- RbLiZnCl4 [P21/m, No. 11]: r2SCAN with spin–orbit coupling energy separation of the spin-split valence bands 0.00 meV, k-linear spin-splitting coefficient of the valence band 0.00 eV Å, CB spin splitting 0.00 meV, spin-splitting parameter α of the conduction band 0.00 eV Å
- Cs2PbCl2F2 [I4/mmm, No. 139]: r2SCAN with spin–orbit coupling energy separation of the spin-split valence bands 0.00 meV, k-linear spin-splitting coefficient of the valence band 0.00 eV Å, CB spin splitting 0.00 meV, spin-splitting parameter α of the conduction band 0.00 eV Å
- Cs3La2YO6 [C2/m, No. 12]: r2SCAN with spin–orbit coupling energy separation of the spin-split valence bands 0.00 meV, k-linear spin-splitting coefficient of the valence band 0.00 eV Å, CB spin splitting 0.00 meV, spin-splitting parameter α of the conduction band 0.00 eV Å
- SrCuScSe3 [P21/m, No. 11]: r2SCAN with spin–orbit coupling energy separation of the spin-split valence bands 0.00 meV, k-linear spin-splitting coefficient of the valence band 0.00 eV Å, CB spin splitting 0.00 meV, spin-splitting parameter α of the conduction band 0.00 eV Å
- Na2YNpO6 [P21/c, No. 14]: r2SCAN with spin–orbit coupling energy separation of the spin-split valence bands 0.00 meV, k-linear spin-splitting coefficient of the valence band 0.00 eV Å, CB spin splitting 0.00 meV, spin-splitting parameter α of the conduction band 0.00 eV Å
- NaHg2Cl5 [P1, No. 1]: r2SCAN with spin–orbit coupling energy separation of the spin-split valence bands 7 meV, CB spin splitting 0.00 meV
- Hg3TeS2F6 [P-3m1, No. 164]: r2SCAN with spin–orbit coupling energy separation of the spin-split valence bands 0.00 meV, k-linear spin-splitting coefficient of the valence band 0.00 eV Å, CB spin splitting 0.00 meV, spin-splitting parameter α of the conduction band 0.00 eV Å
- Li2SrCaSb2 [P-3m1, No. 164]: r2SCAN with spin–orbit coupling energy separation of the spin-split valence bands 0.00 meV, k-linear spin-splitting coefficient of the valence band 0.00 eV Å, CB spin splitting 0.00 meV, spin-splitting parameter α of the conduction band 0.00 eV Å
- Ag3Mg2P5O16 [P2/c, No. 13]: r2SCAN with spin–orbit coupling energy separation of the spin-split valence bands 0.00 meV, k-linear spin-splitting coefficient of the valence band 0.00 eV Å, CB spin splitting 0.00 meV, spin-splitting parameter α of the conduction band 0.00 eV Å
- calcite-type scandium borate: r2SCAN with spin–orbit coupling energy separation of the spin-split valence bands 0.00 meV, k-linear spin-splitting coefficient of the valence band 0.00 eV Å, CB spin splitting 0.00 meV, spin-splitting parameter α of the conduction band 0.00 eV Å
- CeBr2Cl6 [C2/c, No. 15]: r2SCAN with spin–orbit coupling energy separation of the spin-split valence bands 0.00 meV, k-linear spin-splitting coefficient of the valence band 0.00 eV Å, CB spin splitting 0.00 meV, spin-splitting parameter α of the conduction band 0.00 eV Å
- InAlS2 [C2/c, No. 15]: r2SCAN with spin–orbit coupling energy separation of the spin-split valence bands 0.00 meV, k-linear spin-splitting coefficient of the valence band 0.00 eV Å, CB spin splitting 0.00 meV, spin-splitting parameter α of the conduction band 0.00 eV Å
- Li2PtBr6 [P-31m, No. 162]: r2SCAN with spin–orbit coupling energy separation of the spin-split valence bands 0.00 meV, k-linear spin-splitting coefficient of the valence band 0.00 eV Å, CB spin splitting 0.00 meV, spin-splitting parameter α of the conduction band 0.00 eV Å
- Cs3Y3HfS8 [R-3m, No. 166]: r2SCAN with spin–orbit coupling energy separation of the spin-split valence bands 0.00 meV, k-linear spin-splitting coefficient of the valence band 0.00 eV Å, CB spin splitting 0.00 meV, spin-splitting parameter α of the conduction band 0.00 eV Å
- C14H14O6 [P-1, No. 2]: r2SCAN with spin–orbit coupling energy separation of the spin-split valence bands 0.00 meV, k-linear spin-splitting coefficient of the valence band 0.00 eV Å, CB spin splitting 0.00 meV, spin-splitting parameter α of the conduction band 0.00 eV Å
- C4H6N2O4 [P-1, No. 2]: r2SCAN with spin–orbit coupling energy separation of the spin-split valence bands 0.00 meV, k-linear spin-splitting coefficient of the valence band 0.00 eV Å, CB spin splitting 0.00 meV, spin-splitting parameter α of the conduction band 0.00 eV Å